[r2SCAN+rVV10] ZnCdO2 (P4/mmm, #123): volume = 11.9 Å³/atom
[DFT-PBEsol] AuLi2Cl3 (P-3m1, #164): volume = 17.8 Å³/atom
[MACE-MPA-0 (machine-learned potential)] BiInCuZr (P4/nmm, #129), +2% (001) biaxial strain: volume = 21.9 Å³/atom
[DFT-PBEsol] ZrHf2GeSi2N8 (C2, #5), -1% uniaxial strain parallel to [010]: volume = 11.9 Å³/atom